First-principles data

At the DFT-HSE06 level, LaSb3O9 (P2_1/m) shows a computed direct gap E_g^dir of 3.31 eV.

According to r²SCAN+rVV10, OsInGa2(221) surface (P4_2/mnm) has a work function Φ of 4.58 eV.

At the DFT-r2SCAN level, Ba3SnIr2O9 (P6_3/mmc) shows a density ρ of 8.49 g cm⁻³ and an E_coh of 5.29 eV per atom.

According to DFT-HSE06, La3VO7 (P6_3) has a computed band gap of 4.26 eV.